First-principles data

Compound & Space group & Case & Theory & Remark & Result \\
\hline
Mg$_3$ZrAu$_2$ & #26 & (110)-oriented surface, 4.0 Å thick film & HSE06 & doubtful & density of states within about 0.2 eV of the Fermi energy 0.701 states/eV per atom \\
Mo2SeTe3 & C2/m & sheet, 1 layer & vdW-DF-C09 & - & cleavage energy E$_{cl}$ 0.4 J m⁻² \\
Au$_3$VSe$_4$ & #215 & Sb$_\text{Se}$, site fraction 1/16 & HSE06 & doubtful: it includes the strain energy of another functional's geometry & substitution energy E$_{sub}$ 1.1 eV \\
AgBO2 & C2/c & (001) surface, 5.7 Å film & HSE06 & - & electron affinity χ 3.4 eV \\
HfFe5B2 & Immm & - & PBEsol & - & density of states within about 0.4 eV of the Fermi energy 0.699 states/eV per atom; spin polarisation of the electronic states near the Fermi level -22.53 %; maximum local spin moment 1.863 μB \\
CaY$_2$Se$_4$ & #74 & (110)-oriented surface, 8.7 Å thick film & LDA & - & IP 5.4 eV \\
YNi4ZnSn2 & R-3m & (11-20) surface, 10.5 Å film & r²SCAN & - & surface energy σ 1.4 J m⁻² \\
Sr$_2$PdAuZn$_2$ & #26 & - & optB88-vdW & doubtful: it includes the strain energy of another functional's geometry & E$_{form}$ -0.7 eV atom⁻¹ \\